DFT results

Task: estimate the DD-RSH-CAM result for the point defect Ti_{i} in ordered InAs0.25P0.75 [P-43m, cubic] (ordered alloy) (remark: this charge state isn't settled).
Answer: distance from the Ti atom to its nearest neighbour, P (charge +3) 2.46 Å and distance from the Ti atom to its nearest neighbour, P (charge +2) 2.51 Å